compound	space group	theory	result
MgNaP	No. 129	PBE	crystal density 2.00 g/cm^3; formation energy with respect to competing phases -95 meV per atom; atomisation energy per atom 2.66 eV per atom
FeCoSi	Pnma	r²SCAN	crystal density 7.17 g/cm^3; formation energy with respect to competing phases 128 meV per atom; atomisation energy per atom 4.95 eV per atom; density of states at the Fermi level 0.64 per eV per atom
VTiO4	No. 19	r2SCAN+U	crystal density 4.97 g/cm^3; formation energy with respect to competing phases 122 meV per atom
V3Mg5O8	No. 5	r2SCAN+U	crystal density 4.35 g/cm^3
Sc2Mg3Si3O12	No. 122	r²SCAN	crystal density 3.41 g/cm^3; formation energy with respect to competing phases 39 meV per atom; atomisation energy per atom 6.30 eV per atom
Ni4Fe4Ge3O16	Pm	r²SCAN	crystal density 5.54 g/cm^3; formation energy with respect to competing phases 55 meV per atom; atomisation energy per atom 5.05 eV per atom
CoVB2	No. 62	r²SCAN	crystal density 6.37 g/cm^3; formation energy with respect to competing phases 148 meV per atom; atomisation energy per atom 5.90 eV per atom; density of states at the Fermi level 0.49 per eV per atom
SnCoSc	No. 62	r²SCAN	crystal density 6.65 g/cm^3; formation energy with respect to competing phases 15 meV per atom; atomisation energy per atom 4.46 eV per atom; density of states at the Fermi level 0.32 per eV per atom
Ir4YB4	No. 137	r²SCAN	crystal density 13.93 g/cm^3; formation energy with respect to competing phases 71 meV per atom; atomisation energy per atom 6.93 eV per atom; density of states at the Fermi level 0.37 per eV per atom
V3AsN	No. 63	r2SCAN+rVV10	crystal density 6.69 g/cm^3; formation energy with respect to competing phases 56 meV per atom; atomisation energy per atom 5.43 eV per atom; density of states at the Fermi level 0.61 per eV per atom
Ta3Nb3Au2	R32	r²SCAN	crystal density 14.25 g/cm^3; formation energy with respect to competing phases 36 meV per atom; atomisation energy per atom 6.35 eV per atom; density of states at the Fermi level 1.39 per eV per atom
half-Heusler LuPtBi	F-43m	r2SCAN+D4	crystal density 13.37 g/cm^3; formation energy with respect to competing phases -173 meV per atom; density of states at the Fermi level 0.03 per eV per atom